## CrScO4 [#141]
DFT-r2SCAN results
volume per atom: 12 A^3/atom

## Co4SrBaO6 [#12]
r²SCAN+rVV10 results
volume per atom: 14 A^3/atom

## ZnCu2Br4 [#121]
DFT-HSE06 results
volume per atom: 27 A^3/atom

## Sn2HfS6 [#12]
rev-vdW-DF2 results
volume per atom: 23 A^3/atom

## Ni4Pt4Co [#139]
DFT-PBEsol results
volume per atom: 13 A^3/atom

## Sr4AsP3F4 [#8]
DFT-PBEsol results
remark: doubtful: it relaxed to a cell whose proportions differ from the given one's by over 8%
volume per atom: 19 A^3/atom

## MgZn2HgSeTe3 [Pm]
DFT-r2SCAN results
volume per atom: 30 A^3/atom

## In3AlRu4La2B2 [#107]
DFT-r2SCAN results
volume per atom: 18 A^3/atom

## Rh4Ir [#87]
DFT-r2SCAN results
volume per atom: 14 A^3/atom

## In3AlGa12Sr2Ba2 [#107]
PET-OMat-S (machine-learned potential) results
volume per atom: 24 A^3/atom

## PtSnO4 [#65]
DFT-r2SCAN results
volume per atom: 12 A^3/atom

## Cd2Hg4Se3S3 [P1]
DFT-PBEsol results
volume per atom: 27 A^3/atom

## MgSrH4 [#36]
DFT-PBEsol results
volume per atom: 12 A^3/atom

## Ir6FeTa [#51]
DFT-PBEsol results
remark: not the ground state
volume per atom: 14 A^3/atom

## CaHF [#26]
DFT-HSE06 results
volume per atom: 12 A^3/atom

## Ga2In3BAsSb5 [Pmm2]
DFT-PBEsol results
volume per atom: 28 A^3/atom